First-principles data

Task: estimate the HISS result for the (11-20) facet of calcium nitride hydride in R-3m (10.6 Å thick film).
Answer: electron affinity 1.27 eV

Q: What does r2SCAN give for the neutral point defect V_{Se} (site 1 of 3) in a sheet of InGa5Te3Se3 (supercell size: 36 atoms) (remark: doubtful)?
A: The electron affinity is 3.60 eV.